amorphous In-Ga-Zn oxide (In:Ga:Zn = 1:2:1), Zn atom (bonded to 3 O; to 4 O without the defect; 1.56 Å from the defect) at an O vacancy (charge 0; the missing O was bonded to 1 Ga and 3 Zn; nearest metals Zn at 1.5 Å, Zn at 1.6 Å, Zn at 1.6 Å, Ga at 2.7 Å and In at 3.5 Å); DFT (r2SCAN) (remark: not checked against measurements; a learned potential made the glass; with the core hole its sign may differ); initial-state Zn 1s core-level shift (CLS) from the mean Zn binding energy in the defect-free film 0.32 eV; initial-state contribution to the Zn 1s binding energy shift, referenced to the same atom with no defect present 0.54 eV
skutterudite LaRu4P12, at the r2SCAN equilibrium geometry; DFT (PBEsol); resistivity–mean free path product, constant-λ approximation 49.2 ×10⁻¹⁶ Ω m²
V_O defect in the interface region of a-HfO2 on a-In2O3, z = 1.7 Å into a-HfO2 (z = 0 at interface 2), bonding neighbors: 3 Hf, 1 In; HISS (remark: one site in one model; shallow levels aren't counted; a nearby site is lower; a lower state of another sort isn't counted; a lower structure may be missing); stable charge state across the a-In2O3 band gap 2 e
gas-phase reaction RuCpEt(CO)2 + H2O → RuEt(OH)(CO)2 + CpH; transition-state theory on ωB97M(2)//PBE0-D3(BJ) (remark: not checked against measurements; the saddle lies below the separated products; the barrier from the reactants' complex may be much higher); lg(k′/s⁻¹) at 200 °C and 100 Pa coreactant partial pressure, pseudo-first-order -14.7; lg(k′/s⁻¹) at 300 °C and 100 Pa coreactant partial pressure, pseudo-first-order -11.7; lg(k′/s⁻¹) at 400 °C and 100 Pa coreactant partial pressure, pseudo-first-order -9.6
diamond cubic Si (Fd-3m), Y on Si's site, charge 0, spin 1/2, about C1 symmetry, nucleus: Si with 3 Si at 2.32 to 2.35 Å and 1 Y at 2.80 Å, part of the defect and with the most spin; DD-PBE0 on HSE06 geometries (remark: sensitive to the k-mesh); net spin within the atom's Voronoi cell 0.279 electrons
neutral H atom interacting with a neutral La atom in vacuum, lowest-energy state found, with respect to the isolated atoms; scalar-relativistic Hartree-Fock (remark: not checked against measurements); interaction potential at an internuclear distance of 0.6 Å 92.18 eV; interaction potential at an internuclear distance of 0.7 Å 57.79 eV; interaction potential at an internuclear distance of 0.8 Å 36.48 eV; interaction potential at an internuclear distance of 0.9 Å 23.19 eV; interaction potential at an internuclear distance of 1 Å 14.77 eV; interaction potential at an internuclear distance of 1.1 Å 9.338 eV
gaseous PdOCl⁺, triplet, cation of: chlorooxopalladium; ωB97M-V//ωB97X-D3(BJ) (remark: the singlet is spin-contaminated, so the true gap may differ much; spin-contaminated); singlet–triplet splitting ΔEST (singlet minus triplet, no ZPE) 0.27 eV
amorphous InGaZnO4 cooled from the melt at 3 K/ps, H atom (of a hydroxyl; nearest O at 0.988 and 1.87 Å; its O has Zn at 1.99 Å (which has 4 O), Zn at 2.07 Å (4 O), Zn at 2.08 Å (5 O)) at interstitial H (charge -1; as a hydroxyl; nearest metals Zn at 2.3 Å, Zn at 2.6 Å, Zn at 2.6 Å, In at 2.7 Å and Zn at 2.9 Å); LAK on r2SCAN geometries (remark: such values missed their lab check, which had only other elements; a learned potential made the glass; metals trap two of the electrons, and in HSE06 such forms are almost never as stable as charge +1; includes a lasting rearrangement of the glass); NQCC C_Q for ²H 0.226 MHz; electric field gradient asymmetry parameter 0.07